Calculations on La2RuAl8 (space group P4/mmm) with MACE-MPA-0 (machine-learned potential) yield a bulk modulus of 80 GPa.
Calculations on ordered LuGa0.5Al0.5O3 (space group R3) with MACE-MPA-0 (machine-learned potential) yield a bulk modulus of 183 GPa.
With LDA, we obtain for diamond-cubic Ge (space group Fd-3m) a bulk modulus of 73 GPa. Experiment gives it a bulk modulus of 77.2 GPa.
Calculations on ordered NiGe0.25Si0.75 (space group Pm) with SevenNet-l3i5 (machine-learned potential) yield a bulk modulus of 173 GPa.